Calculated properties

In-Ga-Zn oxide (amorphous, 1:2:1 metal atomic ratio), O atom (bonded to 1 In and 2 Ga; 3.07 Å from the defect) at interstitial H (charge -1; as H on metal; nearest metals Ga at 1.6 Å, Ga at 1.8 Å, Ga at 2.8 Å, In at 3.0 Å and Ga at 3.2 Å); HSE06 on r2SCAN geometries (remark: such values missed their lab check; a learned potential made the glass; usually not the lowest form at this charge); electric quadrupole coupling constant C_Q of the O-17 nucleus 4.21 MHz
α-TeO2 in P41212, Te-site Er; DFT-HSE06; dNN(Er–O) at q = -1 2.17 angstrom; displacement of Er from the lattice site in charge state -1 0.35 angstrom
β-Si3N4(10-10) with 4.5 NH2 and 4.5 NH per nm², after replacing 4.5 NH2 per nm² by Cl, reaction NH2(surface) + HCl(g) → Cl(surface) + NH3(g), 1.32 nm² cell; HSE06//r2SCAN+rVV10 (remark: not checked against measurements); average reaction energy from zero to this coverage -0.18 eV; average ΔE of reaction over the coverage range from 3.0 per nm² to the present coverage -0.09 eV
a single Co adatom on Rh(110); transition-state theory on r2SCAN+rVV10 with PBEsol's prefactor (remark: this method missed its lab check on barriers; the slab's magnetism may be an artefact); hop frequency per pathway in the second easiest direction at 25 °C 2e-11 s⁻¹; hop frequency per pathway in the second easiest direction at 100 °C 8.7e-07 s⁻¹; hop frequency per pathway in the second easiest direction at 250 °C 0.16 s⁻¹; hop frequency per pathway in the second easiest direction at 400 °C 140 s⁻¹